Calculated properties

| Formula | Space group | Case | Functional | Remark | Result |
|---|---|---|---|---|---|
| oxidation of the Si-Si bond of cluster-model silicon, SiH3-SiH3, by H2O2 in water | - | 6 further explicit waters, etchant at 1 mol/L, a second alternative to the lowest path found, multistep oxidation | ωB97M-V/C-PCM//B3LYP-D4 | this method missed its lab check | Gibbs energy of activation at 25 °C taken as the largest increase from the reactants or any preceding minimum 141.2 kJ/mol |
| NiCl2(10-14) slab with one more NiCl2 unit | - | reaction Ni* + 2 Cl* + HI(g) → NiClI(g) + HCl(g) at the added Ni atom (originally bonded to 4 Cl), 1.44 nm² cell | HSE06-D3(BJ)//r2SCAN+rVV10 | r2SCAN+rVV10 missed its lab check on which materials etch | overall reaction energy, normalised to the number of atoms removed 1.25 eV |
| gas-phase formation of SiHBrCl2 and HCl from SiHCl3 and HBr by protonolysis | - | - | transition-state theory with Eckart tunneling on CCSD(T)//ωB97X-D3(BJ) | the same calculation in ωB97M-V missed its lab check on rates; its basis overbinds saddles with such heavy atoms, so the barrier is probably too low | log₁₀ of the rate coefficient in cm³ molecule⁻¹ s⁻¹ at 100 °C in the high-pressure limit -36.2; log₁₀ of the rate coefficient in cm³ molecule⁻¹ s⁻¹ at 200 °C in the high-pressure limit -31.3; log₁₀ of the rate coefficient in cm³ molecule⁻¹ s⁻¹ at 300 °C in the high-pressure limit -28.0; log₁₀ of the rate coefficient in cm³ molecule⁻¹ s⁻¹ at 400 °C in the high-pressure limit -25.7 |
| 4H-SiC | P63mc | Mg on Si's site next to Si on C's site, 4H polytype, charge -1, C3v symmetry, local vibrational mode: the highest of 4, mostly of atoms other than the defect's Mg, 2-fold degenerate | r²SCAN | may lie within the host's longitudinal optical band | largest single-atom fractional contribution to the mode kinetic energy among the 3 C neighbors 2.03 Å away from the Mg of the defect 0.22; 2nd largest fractional contribution to the mode kinetic energy among the 3 C neighbours 2.03 Å away from the Mg of the defect 0.20; fraction of the mode's kinetic energy on a C atom 2.03 Å from the defect's Mg atom (3rd largest fraction among 3 such atoms) 0.18 |
| freestanding graphene | - | one impact of a neutral 50 eV Ar atom, incident along the normal, on a line that passes 0.76 Å from C at the top and 0.86 Å from C at the top, slab at 0 K, depths below the host's highest atom, negative above it | r2SCAN molecular dynamics | one trajectory, not a mean | distance from the impinging particle to its closest neighbor after 29.4 fs of simulation time 1.94 Å; distance from the impinging particle to its closest neighbor after 43.2 fs of simulation time 2.28 Å; distance from the impinging particle to its closest neighbor after 73.1 fs of simulation time 2.44 Å; distance from the impinging particle to its closest neighbor after 101.5 fs of simulation time 1.70 Å; distance from the impinging particle to its closest neighbor after 133.1 fs of simulation time 3.12 Å; distance from the impinging particle to its closest neighbor after 153.3 fs of simulation time 3.75 Å |
| Ge (germanium) | P6_3/mmc, hexagonal | hexagonal-diamond structure | GGA-PBEsol | - | lattice constant a 3.997 Å; c lattice constant 6.593 Å |
| β-Si3N4(0001) surface with 6.0 NH2 and 6.0 NH groups per nm² | - | N atom (in a molecule with no bond to the surface; bonded to 2 C and Ta; one of 3 alike) of intact adsorbed Ta(NtBu)(NEt2)3, coverage 0.67 per nm² | r2SCAN ΔSCF on r2SCAN+rVV10 geometries | its lab check passed, but had no case like this | E_B(N 1s) (adsorbate-free surface E_vac = 0, calibrated to one experimental line) 402.04 eV; binding energy offset of the nitrogen 1s photoemission peak from the substrate's own peak 1.62 eV; initial-state component of the N 1s binding energy shift with respect to the substrate line 1.53 eV; relaxation contribution to the N 1s chemical shift with respect to the substrate peak 0.09 eV |
| 5-coordinate surface site on α-AlF3(01-12) | - | reaction Al(SCH3)2* + F* + CH3SH(g) → Al(SCH3)3* + HF(g) at a top Al atom (originally bonded to 5 F), 1.92 nm² cell | r2SCAN+rVV10 | not checked against measurements; a state may be metastable | reaction energy of the ligand's uptake 2.10 eV |
| ZrSiO4 | I41/amd | N on O's site, net spin 1 μB at charge +4 and 2 μB at charge +3 | r²SCAN | it has rearranged away from the named sites; the same atoms are lower as another defect; one charge is never the lowest (negative U); such energies were too low in their lab check | vertical emission energy for radiative capture of an electron by the defect in charge state +4 2.79 eV; vertical photoionization energy for hole emission from charge state +4 2.45 eV |
| wurtzite GaN | P63mc | Ge on Ga's site next to interstitial N, charge +1, C1 but nearly Cs symmetry, local vibrational mode: the highest of 4, mainly a stretch of N-N | r²SCAN | - | proportion of the vibrational mode's kinetic energy localised on the nitrogen of the defect 0.51; fraction of the mode's kinetic energy on one N atom 1.34 Å from the defect N atom 0.49; angle of the mode eigenvector to the crystallographic c axis at the defect's nitrogen atom 50 deg |
| C-type lanthana | - | Pt_La defect, on the 24d site with 6 O neighbours at a mean 2.45 Å | DD-RSH-CAM | this charge state isn't settled | Pt–O nearest-neighbour bond length for charge -3 1.99 Å; off-center displacement of Pt (charge state -3) 1.77 Å |
| AlN(10-10), with one OH on each top Al and one H on each top N | - | etch step *Al + *NH + HF(g) + H2O(g) → *Al-F + *NH-H + H2O(g) (HF splitting its H-F bond over Al and NH, with H2O as the proton's relay), 0.93 nm² cell | HSE06-D3(BJ)//r2SCAN+rVV10 | the surface is metastable, as it has a lower form | theoretical electronic band gap of the thin slab prior to the step, with surface states included 5.85 eV; E_HOMO (slab, before reaction, vs. vacuum) -7.55 eV; energy of the lowest unoccupied state of the initial slab, referenced to vacuum -1.69 eV |
| Co(0001) slab with an adatom | - | reaction Co* + Hhfac(g) → Co(hfac)* + 0.5 H2(g) at the added Co atom (originally bonded to 3 Co), 1.31 nm² cell | rev-vdW-DF2//r2SCAN+rVV10 | not checked against measurements; a state may be metastable | reaction energy of the ligand's uptake -1.40 eV |
| a-InGaO (In:Ga = 2:1) | - | O atom (neighbours In at 2.07 Å (which has 6 O), In at 2.09 Å (6 O), In at 2.13 Å (6 O)), defect-free, quenched sample 7, 1 eV broadening, energy scale calibrated to ZnO's measured peak | LAK with a full core hole on r2SCAN geometries | not checked against measurements; a learned potential made the glass | O K-edge absorption cross section at the 1st of 2 peaks 0.84 Mb; oxygen K-edge photoabsorption cross section at peak 2 of 2 0.49 Mb |
| amorphous Ga-Zn oxide (Ga:Zn = 1:1) | - | Ga atom (bonded to 4 O; 3.57 Å from the defect) at an O vacancy (charge 0; the missing O was bonded to 1 Ga and 3 Zn; nearest metals Zn at 1.4 Å, Zn at 1.8 Å, Zn at 2.1 Å, Ga at 2.2 Å and Ga at 3.5 Å) | LAK on r2SCAN geometries | such values missed their lab check; a learned potential made the glass | gallium-71 quadrupolar coupling C_Q -10.3 MHz |
| a-InGaZnO (In:Ga:Zn = 1:2:1) | - | Zn atom (bonded to 4 O and 1 H; to 4 O without the defect; 2.09 Å from the defect) at interstitial H (charge -1; as H on metal; nearest metals Ga at 1.6 Å, Zn at 2.1 Å, In at 2.8 Å, Zn at 3.0 Å and Zn at 3.2 Å) | HSE06 on r2SCAN geometries | such values missed their lab check; a learned potential made the glass; usually not the lowest form at this charge | ⁶⁷Zn quadrupole coupling constant (C_Q) 18.7 MHz |